Calculated properties

Formula & Case & Functional & Remark & ¹⁷O quadrupolar coupling constant C_Q [MHz] & η (EFG) \\
\hline
amorphous InGaZnO4 of low density (4.75 g/cm³) & O atom (bonded to 3 In and 1 Zn at 2.02 to 2.16 Å), defect-free, quenched sample 6 & r2SCAN & such values missed their lab check; a learned potential made the glass; the sign means little, as η is near 1 & 1.74 & 0.97 \\